F2 adsorbed on amorphous Si3N4 (NH2: 4.3 nm⁻², NH: 4.3 nm⁻²), coverage 0.86 per nm², reacted: split into 2 × F (on Si), 1 F-F bond opened; HSE06-D3//r2SCAN+rVV10 (remark: not checked against measurements; one small patch, and a learned potential made the glass; the surface is metastable, as it has a lower form); reactive adsorption energy from the gas (negative if exothermic): -5.50 eV
pyrrole adsorbed on bare RuO2(110), coverage 0.85 per nm², intact; rev-vdW-DF2 (remark: the same calculation in r2SCAN+rVV10 missed its lab check); electronic adsorption energy ΔE_ads, exothermic negative: -1.73 eV
Zn-doped wurtzite GaN with 18.8% cation substitution and compensating N vacancies on 6.25% of N sites, zero pressure, one Ga39Zn9N45 SQS; HSE06 (remark: not checked against measurements); kt²: 2.3 %
a single Cu adatom on monolayer MoS2 under 3% of biaxial tension; r2SCAN+rVV10 (remark: this method missed its lab check on metal adatoms; may depend on the cell and k-mesh); adatom binding energy relative to the free atom (negative = bound): -2.051 eV